First-principles data

Within r²SCAN shifted to the HSE06 gap, beta-FeP4 (C2/c) is found to have a refractive index at long wavelengths of 3.75, an electronic permittivity of 14.0, a refractive index at 589 nm of 4.55, a birefringence at long wavelengths of 0.152, a birefringence at 589 nm of 0.520 and an onset of direct absorption at 1 per μm of 1.89 eV.
Within r²SCAN shifted to the HSE06 gap+SOC, PbBe2(BO3)2 (#2) is found to have a refractive index at long wavelengths of 1.84, an electronic permittivity of 3.40, a refractive index at 589 nm of 1.88, a birefringence at long wavelengths of 0.053, a birefringence at 589 nm of 0.056 and a Abbe number of 34.
CsKNaBi (#164) was studied in r²SCAN+rVV10 shifted to the HSE06 gap, where its refractive index at long wavelengths equals 2.80, its electronic permittivity equals 7.83, its refractive index at 589 nm equals 2.84, its birefringence at long wavelengths equals 0.149, its birefringence at 589 nm equals 0.239 and its onset of direct absorption at 1 per μm equals 0.78 eV.
Within r²SCAN+rVV10 shifted to the HSE06 gap, Rb3TbAc2Se6 (#12) is found to have a refractive index at long wavelengths of 2.19, an electronic permittivity of 4.79, a refractive index at 589 nm of 2.31, a birefringence at long wavelengths of 0.099, a birefringence at 589 nm of 0.130 and a Abbe number of 12.
Within r²SCAN+rVV10 shifted to the HSE06 gap, KI2 (#12) is found to have a refractive index at long wavelengths of 2.21, an electronic permittivity of 4.90, a refractive index at 589 nm of 2.83, a birefringence at long wavelengths of 1.261, a birefringence at 589 nm of 2.482 and an onset of direct absorption at 1 per μm of 2.40 eV.
Within r²SCAN shifted to the HSE06 gap, Sc4SeS5 (C2/m) is found to have a refractive index at long wavelengths of 2.66, an electronic permittivity of 7.08, a refractive index at 589 nm of 2.91, a birefringence at long wavelengths of 0.181, a birefringence at 589 nm of 0.267 and an onset of direct absorption at 1 per μm of 2.58 eV.
Rb2HgBr3Cl (#71) was studied in r²SCAN+rVV10 shifted to the HSE06 gap, where its refractive index at long wavelengths equals 1.86, its electronic permittivity equals 3.46, its refractive index at 589 nm equals 1.95, its birefringence at long wavelengths equals 0.064, its birefringence at 589 nm equals 0.087 and its onset of direct absorption at 1 per μm equals 3.09 eV.
Within r²SCAN+rVV10 shifted to the HSE06 gap, Ag2Sn3Se4 (#12) is found to have a refractive index at long wavelengths of 4.45, an electronic permittivity of 19.8, a refractive index at 589 nm of 4.57, a birefringence at long wavelengths of 0.653, a birefringence at 589 nm of 0.410 and an onset of direct absorption at 1 per μm of 0.57 eV.
Within r²SCAN shifted to the HSE06 gap, KNa3WO5 (C2/m) is found to have a refractive index at long wavelengths of 1.75, an electronic permittivity of 3.05, a refractive index at 589 nm of 1.78, a birefringence at long wavelengths of 0.113, a birefringence at 589 nm of 0.132 and a Abbe number of 31.
Within r²SCAN+U shifted to the HSE06 gap, Tl2Mn3F8 (#12) is found to have a refractive index at long wavelengths of 1.62, an electronic permittivity of 2.62, a refractive index at 589 nm of 1.64, a birefringence at long wavelengths of 0.013, a birefringence at 589 nm of 0.016 and a Abbe number of 35.
BiMnVO5 (P-1) was studied in r²SCAN+U shifted to the HSE06 gap, where its refractive index at long wavelengths equals 2.18, its electronic permittivity equals 4.77, its refractive index at 589 nm equals 2.28, its birefringence at long wavelengths equals 0.068, its birefringence at 589 nm equals 0.074 and its Abbe number equals 15.
Within r²SCAN+U+rVV10 shifted to the HSE06 gap, NaSn2VCl8 (P2/m) is found to have a refractive index at long wavelengths of 2.03, an electronic permittivity of 4.13, a refractive index at 589 nm of 2.16, a birefringence at long wavelengths of 0.073, a birefringence at 589 nm of 0.150 and an onset of direct absorption at 1 per μm of 2.38 eV.
Within r²SCAN shifted to the HSE06 gap+SOC, LiPbI3 (P21/m) is found to have a refractive index at long wavelengths of 2.30, an electronic permittivity of 5.30, a refractive index at 589 nm of 2.54, a birefringence at long wavelengths of 0.104, a birefringence at 589 nm of 0.191 and an onset of direct absorption at 1 per μm of 2.57 eV.
Within r²SCAN+rVV10 shifted to the HSE06 gap, KNaZnCl4 (P21/m) is found to have a refractive index at long wavelengths of 1.64, an electronic permittivity of 2.68, a refractive index at 589 nm of 1.66, a birefringence at long wavelengths of 0.015, a birefringence at 589 nm of 0.015 and a Abbe number of 47.
Within r²SCAN shifted to the HSE06 gap, BaLa2F8 (#12) is found to have a refractive index at long wavelengths of 1.55, an electronic permittivity of 2.41, a refractive index at 589 nm of 1.56, a birefringence at long wavelengths of 0.026, a birefringence at 589 nm of 0.027 and a Abbe number of 93.
Within r²SCAN+rVV10 shifted to the HSE06 gap, ZrNb6Cl18 (#148) is found to have a refractive index at long wavelengths of 2.56, an electronic permittivity of 6.55, a refractive index at 589 nm of 2.05, a birefringence at long wavelengths of 0.002, a birefringence at 589 nm of 0.036 and an onset of direct absorption at 1 per μm of 1.36 eV.